First-principles data

[r2SCAN+rVV10] Cu(100), with half a layer of Cl in fourfold hollows (c(2×2)), butanethiol adsorbed, cell footprint 1.01 nm²: nearest-neighbor distance from the molecule's S to surface Cl = 3.59 Å, net Bader charge on the adsorbed molecule = 0.02 e